Computed values

r2SCAN molecular dynamics run on bare p(2×2)-reconstructed Si0.5Ge0.5(100) surface with buckled dimers, recoil ejection of Si from the surface, kick 25° from the outward normal at a random open azimuth to the Si atom, which has 3 Si-Ge bonds to the surface and lies 0.88 Å below the highest atom, 1.22 nm² cell at 0 K, one trajectory after a recoil of 6.818 eV finished: restoring force F acting on the recoiling Si atom at 93.01 fs = 0.36 eV/Å, restoring force F acting on the recoiling Si atom at 118.68 fs = 0.26 eV/Å